HfGeZrTiO8 in C2, neutral Cu interstitial, 24-atom cell; LAK; net spin moment of the cell 1 μB; largest spin moment on one atom 0.809 μB
InGaNSb in P3m1; PET-OMat-S (machine-learned potential); formation energy 0.1 eV/atom